Computed values

SevenNet-0+D3(BJ) (machine-learned potential) predicts that monoclinic Sc2BiSbSe6 [Cm] has an incompressibility of 40 GPa.

AM05 gives Sb on the vanadium site in monoclinic Y2VO5 [C2/c] (1 in 4) (remark: doubtful: it includes the strain energy of another functional's geometry) a substitution energy of 3.44 eV.